Compound, Case, Theory, Remark, Result
N on O's site near the interface of amorphous Al2O3 on amorphous InGa3Zn2O8, "5.2 Å into the amorphous Al2O3 from interface 1, at a site bonded to 4 Al, Fermi level at the VBM of amorphous InGa3Zn2O8, against N2 molecules and O2 molecules", HISS, one site in one model; not converged with the cell's size; not checked against measurements, formation energy of the defect with charge q = +1 3.05 eV
HCO on Cl-precovered Ru(0001) (5.9 Cl/nm²), simulation cell of 1.02 nm² in the surface plane, r2SCAN+rVV10//rev-vdW-DF2, the same calculation in rev-vdW-DF2 missed its lab check on clean surfaces, "formation energy taking CH4(g), H2O(g) and H2(g) as reference states 1.51 eV"